DFT results

parallel-stacked bilayer MoS2 in AbA BcB registry, +2% in-plane biaxial strain, sites labeled bottom to top, uppercase for anions and lowercase for cations; rev-vdW-DF2 (remark: not checked against measurements); valence band edge E_v relative to the vacuum above the top surface -5.617 eV; CBM vs. vacuum (top surface) -4.794 eV